First-principles data

r2SCAN+rVV10 gives a T-phase (P4mm) BaTiO3 (001) layer between two grounded Pt (001) contacts (17 cation planes thick, ending in BaO, fcc Pt strained to fit the film, abrupt single-domain model, with Sr in place of all the outermost cations at its top interface, polarized away from the top interface, at the interface that the polarization points away from) (remark: not checked against measurements) an areal density of contacts from the film's O to the electrode's Pt of 6.4 per nm², a shortest length of contacts from the film's O to the electrode's Pt of 2.06 Å, a mean length of contacts from the film's O to the electrode's Pt of 2.06 Å, an areal density of contacts from the film's Sr to the electrode's Pt of 31.8 per nm², a shortest length of contacts from the film's Sr to the electrode's Pt of 2.86 Å and a mean length of contacts from the film's Sr to the electrode's Pt of 3.55 Å.